TlCrF₄ in #127; r2SCAN with spin-orbit coupling in second variation; orbital contribution μ_L to the moment of the most magnetic atom in r²SCAN -0.029 μ_B
BaMgMnBi₂ in #129; r2SCAN with spin-orbit coupling in second variation; orbital contribution μ_L to the moment of the most magnetic atom in r²SCAN 0.067 μ_B
Rb₂MnAs₂ in #72; r2SCAN with spin-orbit coupling in second variation; orbital contribution μ_L to the moment of the most magnetic atom in r²SCAN 0.017 μ_B
Rb₂LiCrBr₆ in #164; r2SCAN with spin-orbit coupling in second variation; orbital contribution μ_L to the moment of the most magnetic atom in r²SCAN 0.015 μ_B
FeBrF2 in Immm; r2SCAN with spin-orbit coupling in second variation; orbital contribution μ_L to the moment of the most magnetic atom in r²SCAN 0.035 μ_B
Bi₂MnTe₄ in #166; r2SCAN with spin-orbit coupling in second variation; orbital contribution μ_L to the moment of the most magnetic atom in r²SCAN 0.019 μ_B
molysite (FeCl₃); r2SCAN with spin-orbit coupling in second variation; orbital contribution μ_L to the moment of the most magnetic atom in r²SCAN 0.024 μ_B
FeIr₃ in #221; r2SCAN with spin-orbit coupling in second variation; orbital contribution μ_L to the moment of the most magnetic atom in r²SCAN 0.075 μ_B
Heusler ScCo₂Sn; r2SCAN with spin-orbit coupling in second variation; orbital contribution μ_L to the moment of the most magnetic atom in r²SCAN 0.053 μ_B
PbMn₄O₅ in #166; r2SCAN with spin-orbit coupling in second variation; orbital contribution μ_L to the moment of the most magnetic atom in r²SCAN 0.001 μ_B
RbFeCl4 in Pnma; r2SCAN with spin-orbit coupling in second variation; orbital contribution μ_L to the moment of the most magnetic atom in r²SCAN 0.023 μ_B
TlFeF₄ in #123; r2SCAN with spin-orbit coupling in second variation; orbital contribution μ_L to the moment of the most magnetic atom in r²SCAN 0.009 μ_B
Sr₃BiMnF₅ in #129; r2SCAN with spin-orbit coupling in second variation; orbital contribution μ_L to the moment of the most magnetic atom in r²SCAN 0.075 μ_B
Cs₂TlCrF₆ in #225; r2SCAN with spin-orbit coupling in second variation; orbital contribution μ_L to the moment of the most magnetic atom in r²SCAN -0.028 μ_B